Computed values

| Crystal | System | Method | Remark | Standard reduction potential vs. SHE [V] |
|---|---|---|---|---|
| half-cell reaction [Ni(NH₃)₅(H₂O)]³⁺(aq) + e⁻ ⇌ [Ni(NH₃)₅(H₂O)]²⁺(aq) | - | PBE0-D3(BJ)/SMD//B3LYP-D4 with no outer waters and a literature proton hydration energy | the same calculation in ωB97M-V/SMD missed its lab check; the method's mean absolute error on like measurements is 0.38 V | 1.66 |
| aqueous half-reaction [VOF3(OH)(H2O)]⁻ + e⁻ ⇌ [VOF3(OH)]²⁻ + H2O | - | PBE0-D3(BJ)/SMD//B3LYP-D4 with no outer waters and a literature proton hydration energy | the same calculation in ωB97M-V/SMD missed its lab check; the method's mean absolute error on like measurements is 0.38 V | 0.40 |
| the aqueous half-reaction [Ni(H2O2)(O2)(H2O)4]⁺ + e⁻ ⇌ [Ni(HO2)2(H2O)4] | ligand, in any protonation state: peroxide | PBE0-D3(BJ)/SMD//B3LYP-D4 with 12 explicit outer waters | the method's mean absolute error on like measurements is 0.19 V; a ligand is largely a radical, so the oxidation state is only formal | 0.60 |
| half-reaction [WOF₅]⁻(aq) + e⁻ ⇌ [WOF₅]²⁻(aq) | - | r2SCAN-D4/SMD//B3LYP-D4 with 12 explicit outer waters | the method's mean absolute error on like measurements is 0.30 V | -0.45 |
| one-electron reduction of aqueous [WO₂Cl₂(OH)(H₂O)]⁻ to [WOCl₂(OH)₃]²⁻ | - | PBE0-D3(BJ)/SMD//B3LYP-D4 with 12 explicit outer waters | the method's mean absolute error on like measurements is 0.19 V | -0.54 |
| [NiCl(H₂O)₅]²⁺ + e⁻ ⇌ [NiCl(H₂O)₅]⁺ couple (aq) | - | r2SCAN-D4/SMD//B3LYP-D4 with 12 explicit outer waters | the method's mean absolute error on like measurements is 0.30 V | 1.89 |
| half-cell reaction [Ni(NH₃)₃(H₂O)₃]³⁺(aq) + e⁻ ⇌ [Ni(NH₃)₃(H₂O)₃]²⁺(aq) | - | PBE0-D3(BJ)/SMD//B3LYP-D4 with no outer waters and a literature proton hydration energy | the same calculation in ωB97M-V/SMD missed its lab check; the method's mean absolute error on like measurements is 0.38 V | 2.29 |
| electrode reaction [WO₂Cl₂(OH)₂]²⁻ + H⁺ + e⁻ = [WOCl₂(OH)₃]²⁻ (aq) | - | r2SCAN-D4/SMD//B3LYP-D4 with no outer waters | the same calculation in ωB97M-V/SMD missed its lab check; the method's mean absolute error on like measurements is 0.26 V | -0.82 |
| half-reaction [TiCl(OH)₄]⁻(aq) + e⁻ ⇌ [TiCl(OH)₄]²⁻(aq) | - | ωB97M-V/SMD//B3LYP-D4 with no outer waters and a literature proton hydration energy | this method missed its lab check; the method's mean absolute error on like measurements is 0.49 V | -1.12 |
| aqueous half-reaction [VOF(OH)2] + H2O + e⁻ ⇌ [VOF(OH)2(H2O)]⁻ | - | PBE0-D3(BJ)/SMD//B3LYP-D4 with 12 explicit outer waters | the method's mean absolute error on like measurements is 0.19 V; a species often fell apart among outer waters | 0.58 |
| the aqueous half-reaction [Ru(NH3)5(H2O)2]⁴⁺ + e⁻ ⇌ [Ru(NH3)5(H2O)]³⁺ + H2O | - | ωB97M-V/C-PCM//B3LYP-D4 with no outer waters and a literature proton hydration energy | the same calculation in ωB97M-V/SMD missed its lab check | 3.34 |
| the aqueous half-reaction [WO2F3(OH)]²⁻ + e⁻ ⇌ [WO2F3(OH)]³⁻ | - | r2SCAN-D4/SMD//B3LYP-D4 with no outer waters and a literature proton hydration energy | the same calculation in ωB97M-V/SMD missed its lab check; the method's mean absolute error on like measurements is 0.26 V | -2.44 |